compound; space group; case; method; remark; result
monoclinic ruthenium cobalt silicide (RuCoSi₂); No. 4; neutral cobalt vacancy defect (Vac_Co), 32-atom simulation cell; DFT-PBEsol; doubtful; total spin magnetic moment of the cell 3.312 μ_B
Ba2ZrSnO6; I4/m; neutral Cu interstitial, 30-atom cell; LAK; doubtful: the moment doesn't fit the electron count, so bands are partly filled on this k-mesh; "total spin magnetic moment of the cell 0.556 μ_B; largest single-site spin moment (m_max) 0.146 μ_B"
Li5TaO5; C2/m; neutral Ta interstitial, 33-atom cell; DFT-PBEsol; doubtful; "total spin magnetic moment of the cell 0.421 μ_B; largest single-site spin moment (m_max) 0.077 μ_B"
orthorhombic Mo₂S₃Se; No. 25; antimony substituting for selenium (Sb_Se), 1 of 4 replaced; PBE+D3(BJ); doubtful: the moment doesn't fit the electron count, so bands are partly filled on this k-mesh; "total spin magnetic moment of the cell 0.809 μ_B; largest single-site spin moment (m_max) 0.105 μ_B"
vacancy-ordered double perovskite SnRb₂Cl₆; -; neutral chlorine-on-tin antisite (Cl_Sn), 36-atom simulation cell; rSCAN; -; "total spin magnetic moment of the cell 1 μ_B; largest single-site spin moment (m_max) 0.312 μ_B"
rhombohedral Li₄SSe; No. 166; arsenic substituting for sulfur (As_S), doped with 25% arsenic; rSCAN; -; "total spin magnetic moment of the cell 1 μ_B; largest single-site spin moment (m_max) 0.323 μ_B"
Hg2Zn3S2Te3; Cm; neutral S vacancy (next to 4 Hg), 30-atom cell; DFT (LDA); doubtful; "total spin magnetic moment of the cell 0.171 μ_B; largest single-site spin moment (m_max) 0.013 μ_B"
vacancy-ordered double perovskite SnCs₂Br₆; No. 225; neutral bromine vacancy defect (Vac_Br), 36-atom simulation cell; DFT-PBE; doubtful: the moment doesn't fit the electron count, so bands are partly filled on this k-mesh; "total spin magnetic moment of the cell 0.750 μ_B; largest single-site spin moment (m_max) 0.265 μ_B"